Calculated properties

At the DFT (PBEsol) level, Cu4SnTe4 in I-42m shows an E_f of 0.0 eV/atom.